Calculated properties

Si3GeO8 [R-3]
functional: r2SCAN
E_form: -2.3 eV per atom